crystal	symmetry	theory	remark	total-energy difference E − E_P213 [meV/atom]
iron monosilicide	Fm-3m	revPBE	not the ground state; doubtful: it includes the strain energy of another functional's geometry	726.5
ruthenium monosilicide	F-43m	r²SCAN	-	918.5